tetragonal MgRuSb (space group P4/nmm)
functional: r2SCAN+rVV10
cell volume per atom: 19.4 Å³ per atom